Calculated properties

When In2AsSb [P-4m2, #115] is calculated with PET-OMat-S (machine-learned potential), the stiffness matrix element C44 is 28.18 GPa, the Voigt-Reuss-Hill Poisson ratio ν_VRH is 0.294, the Vickers hardness (empirical model) is 3.171 GPa, the longitudinal sound velocity vl (polycrystalline) is 3.663 km/s, the polycrystalline transverse sound velocity is 1.980 km/s and the Debye temperature from elastic wave velocities is 205.0 K.

We ran PBE on a sheet of MoTe2 and found that its formation energy per atom is -0.2 eV per atom.

We ran PBE+D2 on TiNb2N3 [P-3m1] and found that its N(E) within ~0.4 eV of EF is 0.464 states/eV per atom.

We ran LAK on Sr2RuSnO6 [P4/mbm, #127] (remark: doubtful: it includes the strain energy of another functional's geometry) and found that its relative energy vs. I4/m ordering is -19.52 meV per atom.

We ran r²SCAN on Sn3SiO8 [R-3, #148] (+3% [11-20] uniaxial strain) and found that its cell length c is 8.767 Å, its crystallographic density Dx is 6.941 g cm⁻³, its nearest-neighbor distance averaged over all atoms is 1.910 Å, its minimum first-shell distance around Sn is 2.002 Å, its maximum first-shell bond length around tin is 2.194 Å and its strain averaged over the two transverse directions is -0.778 %.

We ran SevenNet-0 (machine-learned potential) on BaCaCd2O4 [P4/mmm, #123] and found that its wavenumber of the lowest-lying optical phonon at the Brillouin zone centre (negative if imaginary) is -143.7 1/cm.

When SnPtS4 [P-3m1] is calculated with LDA, the harmonic mean of the directional hole effective masses is 1.414 mₑ.

When BeGeCTe [I212121, #24] ((010) in-plane biaxial strain of +3%) is calculated with PBEsol, the unit-cell edge length a is 5.055 Å, the b-axis lattice constant is 4.794 Å, the cell length c is 11.21 Å, the crystallographic density Dx is 5.410 g cm⁻³, the nearest-neighbor distance averaged over all atoms is 2.087 Å and the minimum first-shell distance around Te is 2.593 Å.

We ran LDA on NaInB2C2 [P-3m1] and found that its N(E) within ~0.2 eV of EF is 0.242 states/eV per atom.

When Nb4BPTe2 [P-3m1] is calculated with SevenNet-l3i5 (machine-learned potential), the B0 is 131 GPa.

When Lu4Ti3O12 [R-3] (-3% biaxial strain in the (0001) plane, other dimensions held) is calculated with r²SCAN (remark: doubtful), the harmonic mean of the directional hole effective masses is 1.700 mₑ.

When Ga2Al2N3As [P3m1] is calculated with PET-OMat-S (machine-learned potential), the average volume per atom is 13 Å³ per atom.

We ran PBE on CrSi2 [P6422] and found that its theoretical band gap Eg is 0.3 eV. As measured, it has a band gap of 0.35 eV (C40 hexagonal, indirect).

We ran LDA on Ba2LaTi3O9 [P-3m1] and found that its crystallographic density Dx is 6.416 g cm⁻³, its nearest-neighbor distance averaged over all atoms is 2.120 Å, its unit-cell edge length a is 5.561 Å, its cell length c is 6.776 Å and its Ti-site bond length averaged over the 6 nearest neighbours is 1.964 Å.

We ran rigid-ion Morse (force field) on TiGe2O6 [C222, #21] and found that its average volume per atom is 18 Å³ per atom.

When Fe3NiP4 [Cm, #8] is calculated with PBE, the N(E) within ~0.2 eV of EF is 0.539 states/eV per atom, the spin polarization ratio near the Fermi energy is -41.43 % and the maximum spin magnetic moment on a single atom is 0.799 μB.